Calculated properties

[RPBE] lateral Ge diffusion within the coincidence-lattice interface of Cu(111) on Ti-terminated TiN(111), 4:3 coincidence cell, rotation angle 30°, TiN strained by -2.4% and -2.4% (remark: the same calculation in r2SCAN missed its lab check; an idealized interface; may depend on the cell's width): energy barrier for Ge interstitial or interstitialcy migration along [-101] = 0.47 eV, energy barrier for Ge interstitial or interstitialcy migration along [1-21] = 0.47 eV